According to DFT (r2SCAN), La4Zn4AlIn3 (Pm) has a mean distance from Al to its 4 nearest neighbours of 2.801 Å and a mean distance from In to its 4 nearest neighbours of 2.871 Å.
At the DFT (r2SCAN) level, ordered In0.2Ga0.2Al0.6Sb (Cm) shows a mean distance from Al to its 4 nearest neighbours of 2.683 Å.
At the DFT (r2SCAN) level, La4Ru4AlGa (C2) shows a mean distance from Al to its 4 nearest neighbours of 2.587 Å and a mean distance from Ga to its 4 nearest neighbours of 2.614 Å.
According to hybrid DFT (HSE06), ordered AlGaSe2Te0.5S0.5 (P1) has a mean distance from Al to its 4 nearest neighbours of 2.422 Å.
According to r²SCAN+D3(BJ), ordered In0.5Al0.5S0.25Se0.75 (Pm) has a mean distance from Al to its 4 nearest neighbours of 2.450 Å.
At the DFT (r2SCAN) level, AlAuCuInTe4 (C2) shows a mean distance from Al to its 4 nearest neighbours of 2.654 Å.
At the DFT (r2SCAN) level, MgAlGaO4 (Cm) shows a mean distance from Al to its 4 nearest neighbours of 1.900 Å and a mean distance from Ga to its 4 nearest neighbours of 1.927 Å.
According to DFT (r2SCAN), AlGaMgS3Se (Cm) has a mean distance from Al to its 4 nearest neighbours of 2.290 Å.
According to DFT (r2SCAN), ordered In0.25Al0.75P0.5Sb0.5 (C2) has a mean distance from Al to its 4 nearest neighbours of 2.528 Å.
At the DFT (r2SCAN) level, ordered In0.25Al0.625Ga0.125P0.75Sb0.25 (Pm) shows a mean distance from Al to its 4 nearest neighbours of 2.474 Å and a mean distance from Ga to its 4 nearest neighbours of 2.517 Å.
According to hybrid DFT (HSE06), Al2BGaIn2P6 (Cm) has a mean distance from Al to its 4 nearest neighbours of 2.358 Å and a mean distance from In to its 4 nearest neighbours of 2.521 Å.
According to hybrid DFT (HSE06), ordered AgAl0.5Ga0.5Se2 (Pc) has a mean distance from Al to its 4 nearest neighbours of 2.402 Å and a mean distance from Ga to its 4 nearest neighbours of 2.424 Å.
At the DFT (PBEsol) level, AlInS2 (Pmn21) shows a mean distance from Al to its 4 nearest neighbours of 2.402 Å.
According to hybrid DFT (HSE06), ordered Rb2Al1.5In1.5 (Imm2) has a mean distance from Al to its 4 nearest neighbours of 2.862 Å.
At the hybrid DFT (HSE06) level, ordered Al0.5In0.25Ga0.25P0.75Sb0.25 (Amm2) shows a mean distance from Al to its 4 nearest neighbours of 2.453 Å.
According to hybrid DFT (HSE06), Al5As2GaP4 (Cm) has a mean distance from Al to its 4 nearest neighbours of 2.398 Å.
At the hybrid DFT (HSE06) level, ordered In0.6Al0.2Ga0.2P0.2As0.8 (C2) shows a mean distance from Al to its 4 nearest neighbours of 2.461 Å and a mean distance from Ga to its 4 nearest neighbours of 2.469 Å.
According to DFT (r2SCAN), AlGaIn4P4Sb2 (Cm) has a mean distance from Al to its 4 nearest neighbours of 2.505 Å and a mean distance from Ga to its 4 nearest neighbours of 2.501 Å.
According to HSE06+D3, Al2Ga4SeS5 (Cm) has a mean distance from Al to its 4 nearest neighbours of 2.390 Å.